## α-quartz SiO2, magnesium-for-silicon substitution, spin-polarized, total moment 1 μB at charge state +1 and 0 μB at charge state 0
HISS results
remark: it has rearranged away from the named sites; the same atoms are lower as another defect; such values missed their lab check
lattice relaxation energy in charge state +1, starting from the relaxed structure of charge state 0: 1.59 eV
Huang–Rhys S of the final charge state +1 after a vertical transition at the geometry of charge state 0: 44
effective phonon energy at charge +1, +1/0 configuration coordinate: 31 meV
lattice relaxation energy in charge state 0, starting from the relaxed structure of charge state +1: 1.78 eV
Huang–Rhys S of the final charge state 0 after a vertical transition at the geometry of charge state +1: 43
effective phonon energy at charge 0, +1/0 configuration coordinate: 36 meV

## InGaZnO4 (P2/m, no. 10), vacant indium site, Ga and Zn ordered in rows, charge -2, spin 1/2, on the In site with 6 O at a mean 2.19 Å, about Cs symmetry, nucleus: In with 6 O at 2.13 to 2.23 Å, 5.07 Å from the atom with the most spin, mean of 2 alike
r2SCAN on HSE06 geometries results
remark: the sign means little, as η is near 1
quadrupolar coupling constant CQ of ¹¹⁵In: 145 MHz